First-principles data

* Ti$_{5}$C$_{2}$N$_{3}$ (R$\bar{3}$m), (0001) biaxial strain, ε = -3%: LDA mean density of states in a window of roughly ±0.2 eV centred on E$_{F}$ 0.302 states/eV per atom, strain energy 36.22 meV/atom, average in-plane stress (σ$_{xx}$ + σ$_{yy}$)/2 (tensile > 0) -21.70 GPa
* Bi$_{2}$SnPb (P3m1): PBE mean density of states in a window of roughly ±0.2 eV centred on E$_{F}$ 0.293 states/eV per atom
* Al$_{5}$Mg$_{2}$ (I4/mmm): r2SCAN mean density of states in a window of roughly ±0.2 eV centred on E$_{F}$ 0.369 states/eV per atom
* In$_{2}$KCSb (P4mm), +3% biaxial strain in (001), no Poisson relaxation: LDA mean density of states in a window of roughly ±0.2 eV centred on E$_{F}$ 0.358 states/eV per atom
* BaPd$_{2}$SbBi (Pmm2): WC mean density of states in a window of roughly ±0.2 eV centred on E$_{F}$ 0.548 states/eV per atom
* CsCl-type LaCd (Pm-3m): r2SCAN+rVV10 mean density of states in a window of roughly ±0.2 eV centred on E$_{F}$ 1.305 states/eV per atom, avg. Fermi velocity v$_{F}$ 3.032 10⁵ m/s, Voigt–Reuss–Hill shear modulus 19.96 GPa, VRH-averaged elastic modulus E 52.44 GPa, C$_{11}$ 58.44 GPa, C$_{12}$ 41.02 GPa
* Sc$_{5}$N$_{4}$P (C2/m), [010] axis strained uniaxially by -0.5%: PBE mean density of states in a window of roughly ±0.2 eV centred on E$_{F}$ 0.091 states/eV per atom, strain energy 0.299 meV/atom, uniaxial stress (tension positive) -1.415 GPa
* Ir$_{3}$Cr (Pm$\bar{3}$m): PBEsol mean density of states in a window of roughly ±0.2 eV centred on E$_{F}$ 0.715 states/eV per atom, avg. Fermi velocity v$_{F}$ 5.636 10⁵ m/s, spin polarization near the Fermi level 40.85 %, maximum spin magnetic moment on a single atom 1.636 μ_B
* theta-tantalum nitride (P$\bar{6}$m2), [1$\bar{1}$00] axis strained uniaxially by +1.6%: revPBE mean density of states in a window of roughly ±0.2 eV centred on E$_{F}$ 0.030 states/eV per atom, strain energy 4.616 meV/atom, uniaxial stress (tension positive) 8.554 GPa
* NiPtV (C2/c): PBEsol mean density of states in a window of roughly ±0.2 eV centred on E$_{F}$ 0.778 states/eV per atom
* VMnAsP (P3m1), under an applied pressure of 6 GPa: WC mean density of states in a window of roughly ±0.2 eV centred on E$_{F}$ 0.688 states/eV per atom, avg. Fermi velocity v$_{F}$ 2.304 10⁵ m/s, spin polarization near the Fermi level 8.12 %, maximum spin magnetic moment on a single atom 1.606 μ_B
* RhTi (P4/nmm): LDA mean density of states in a window of roughly ±0.2 eV centred on E$_{F}$ 0.999 states/eV per atom, avg. Fermi velocity v$_{F}$ 2.617 10⁵ m/s
* ScPdZn (Cmcm): PBE mean density of states in a window of roughly ±0.2 eV centred on E$_{F}$ 0.598 states/eV per atom
* HgIn (R-3m): LDA mean density of states in a window of roughly ±0.2 eV centred on E$_{F}$ 0.400 states/eV per atom, avg. Fermi velocity v$_{F}$ 12.76 10⁵ m/s
* NiLa$_{2}$GeO$_{6}$ (P4/mmm): PBEsol mean density of states in a window of roughly ±0.2 eV centred on E$_{F}$ 0.129 states/eV per atom, spin polarization near the Fermi level -29.70 %
* tin (Pm$\bar{3}$m): PBEsol mean density of states in a window of roughly ±0.2 eV centred on E$_{F}$ 0.602 states/eV per atom, avg. Fermi velocity v$_{F}$ 13.08 10⁵ m/s